Within DFT-r2SCAN, a neutral S-on-C antisite in Y4CNS2 in P-3m1 (32-atom cell, from the pure elements) is found to have a defect formation energy of -2.6 eV.
A neutral Co vacancy (V_Co) (site 2 of 5) in monoclinic Mn2FeCo5B4 in Cm, #8 (36 atoms per supercell, pure elements as reference) was studied in DFT-HSE06 (remark: doubtful: it includes the strain energy of another functional's geometry), where its defect formation energy equals 1.7 eV.
Within DFT-r2SCAN, a neutral Zn vacancy (V_Zn) in monoclinic Ca3Pt7Zn2 in C2/m, #12 (36 atoms per supercell, pure elements as reference) is found to have a defect formation energy of 1.5 eV.
Within DFT (LDA), a neutral Se vacancy (V_Se) in rhombohedral YScAsSe in R3m, #160 (52 atoms per supercell, pure elements as reference) (remark: doubtful: it includes the strain energy of another functional's geometry) is found to have a defect formation energy of 4.7 eV.